| Compound | Space group | Case | Method | Remark | Result |
|---|---|---|---|---|---|
| monoclinic HfO2(010) between W(110) electrodes with 5.6 more O per nm² | - | W atom (bonded to 2 O at 2.04 to 2.21 Å, 1 N at 2.14 Å and 6 W at 2.69 to 3.25 Å; bonded to the added N; in the electrode's outer plane) at N on O's site (1.7 Å into the monoclinic HfO2(010) from the electrode's outer plane) in a stack | PBEsol ΔSCF on r²SCAN geometries | atoms' shifts narrowly missed their lab check; one small model of the interface | core-level W 4f binding-energy shift (relative to the same atom without the defect) 0.05 eV; initial-state part of the W 4f shift (relative to the same atom without the defect) 0.05 eV; final-state (screening) part of the W 4f shift (relative to the same atom without the defect) 0.00 eV |
| 2H-WSe$_2$ | - | $\mathrm{H_{i}}$, 2H polytype, at the measured lattice, charge +1, atom: W with 1 H at 1.91 Å and 6 Se at 2.52 to 2.55 Å, 1.9 Å from the defect | HSE06 ΔSCF on r²SCAN geometries | such values missed their lab check, which had only other elements | core-level W 4f binding-energy shift (relative to the perfect crystal) 0.73 eV |
| InGaZnO$_4$ | P2/m | $\mathrm{W_{In}}$, Ga and Zn ordered in rows, charge +3, on the In site with 6 O at 2.15 to 2.21 Å, atom: W with 6 O at 1.87 to 2.04 Å, part of the defect | r²SCAN ΔSCF | such values missed their lab check, which had only other elements; less sure, as charge may have moved towards the hole | core-level W 4f binding-energy shift (relative to W on Ga's site at charge +3) -0.37 eV; final-state (screening) part of the W 4f shift (relative to W on Ga's site at charge +3) -0.19 eV |
| ordered Hf$_{0.5}$Zr$_{0.5}$O$_2$ | Pc | $\mathrm{O_{i}}$–$\mathrm{W_{Hf}}$, polar orthorhombic phase, Hf and Zr in alternate (001) planes, charge 0, on the O site with 2 Hf at 2.04 to 2.13 Å and 1 Zr at 2.17 Å, atom: W with 7 O at 1.84 to 2.22 Å, part of the defect | r²SCAN ΔSCF | such values missed their lab check, which had only other elements | core-level W 4f binding-energy shift (relative to W on Hf's site at charge +2) -0.82 eV; initial-state part of the W 4f shift (relative to W on Hf's site at charge +2) -0.79 eV; final-state (screening) part of the W 4f shift (relative to W on Hf's site at charge +2) -0.03 eV |